DFT results

compound  space group  case  method  Sn Mössbauer isomer shift with respect to CaSnO3 or SnO2 [mm/s]  Sn Mössbauer ΔE_Q [mm/s]  V_zz(Sn) [×10²¹ V/m²]  (V_xx − V_yy)/V_zz at the Sn site
MoPd6Sn  P4/mmm, No. 123  119Sn Mössbauer effect  r2SCAN meta-GGA  1.63  0.07  -0.81  0.00
In5Mg8Sn  I-4, No. 82  119Sn Mössbauer effect  r2SCAN meta-GGA  2.35  -1.61  19.4  0.00
Li2SrSnS4  I-42m  119Sn Mössbauer spectrum  r2SCAN meta-GGA  1.29  -0.04  0.54  0.00
AlSnTi2  P4/mmm, No. 123  119Sn Mössbauer effect  r2SCAN meta-GGA  1.50  1.11  -13.4  0.00